- amorphous SiO2 with 4.1 OH per nm², reaction O-[C5H13O2Si]* + Hf(NEtMe)4 → O-Hf(NEtMe)3* + [C5H13O2Si]NEtMe (Hf(NEtMe)4 = tetrakis(ethylmethylamido)hafnium) at a full inhibitor layer of trimethoxy(propyl)silane (bound by Si(nPr)(OMe)3 + H* → SiC5H13O2* + CH4O; 2.8 per nm²), less one molecule per cell,, 1.45 nm² cell, gas at 10 Pa: transition-state theory on HSE06-D3(BJ)//r2SCAN+rVV10 (remark: not checked against measurements; crowded by its periodic images; one patch of a glass that a learned potential made; the slab has a lower form; with estimated vibrations) common logarithm of the net per-site reaction rate in s⁻¹ at 150 °C, competition from other reactions ignored -26.3, common logarithm of the net per-site reaction rate in s⁻¹ at 250 °C, competition from other reactions ignored -22.8, common logarithm of the net per-site reaction rate in s⁻¹ at 350 °C, competition from other reactions ignored -20.4